DFT results

At the MACE-MPA-0 (machine-learned potential) level, ordered Mg0.5Zn0.5Y (space group P4/mmm) shows a bulk modulus B of 46 GPa.

At the PBEsol level, Ru2MnV (space group P4/mmm) shows an aggregate compressional wave velocity V_P of 6.455 km s⁻¹, an isotropic aggregate V_S of 3.411 km s⁻¹ and a Debye temperature from elastic wave velocities of 483.1 K.

According to HSE03, Zn3TiSc2 (space group Cmmm) has a volume of 17.8 Å³/atom.

At the rVV10 level, Sn3ZrS6Te2 (space group P3m1) shows a density of electronic states g(E) within roughly 0.4 eV on either side of the Fermi level of 0.256 states/eV per atom, a shear modulus (VRH average) of 16.05 GPa, a polycrystalline Young's modulus (Hill) of 41.69 GPa, a c11 of 87.05 GPa, a c12 of 36.14 GPa and a c13 of 16.43 GPa.